r2SCAN predicts that orthorhombic Sn₆Au₄K [#70] has a width of hyperbolic range of 0.00 eV and a mean interband ε2 from 800 to 2500 nm of 47.